Calculated properties

At the PBEsol level, Ge<sub>3</sub>Si<sub>13</sub> (space group Cm, monoclinic) (+1.6% biaxial strain in the (001) plane) shows a harmonic average of the effective mass of holes over crystal directions of 0.182 m₀.
According to LDA+U, Ta<sub>3</sub>VN<sub>4</sub>O<sub>4</sub> (space group Cm, monoclinic) (on the lattice of Ta3NbN4O4) (remark: doubtful) has a harmonic average of the effective mass of holes over crystal directions of 1.417 m₀.
At the PBE level, HfSi<sub>2</sub>O<sub>6</sub> (space group C222, orthorhombic) (-1.6% biaxial strain in the (100) plane) (remark: doubtful) shows a harmonic average of the effective mass of holes over crystal directions of 2.341 m₀ and a ΔE vs. the undeformed cell of 4.149 meV/atom.
According to AM05, Al2 Ga1 In1 N4 (space group P-4m2) (remark: doubtful) has a harmonic average of the effective mass of holes over crystal directions of 0.474 m₀.
At the PBE+D3(BJ) level, Al<sub>8</sub>Te<sub>4</sub>Se<sub>3</sub>S (space group P3m1, trigonal) (-3.6% biaxial strain in the (0001) plane, other dimensions held) shows a harmonic average of the effective mass of holes over crystal directions of 0.315 m₀, a ΔE vs. the undeformed cell of 25.54 meV/atom and an average of the two in-plane principal stresses (tension taken as positive) of -4.402 GPa.
At the LDA level, In<sub>3</sub>GaSe<sub>2</sub>S<sub>2</sub> (space group P3m1, trigonal) shows a harmonic average of the effective mass of holes over crystal directions of 0.141 m₀.
At the AM05 level, CdZn<sub>4</sub>O<sub>5</sub> (space group I-4m2, tetragonal) (on the lattice of MgZn4O5) (remark: doubtful) shows a harmonic average of the effective mass of holes over crystal directions of 0.337 m₀.
At the r²SCAN+D3(BJ) level, Li3AlGa2S3Se3 (space group Cm) (remark: doubtful) shows a harmonic average of the effective mass of holes over crystal directions of 0.429 m₀.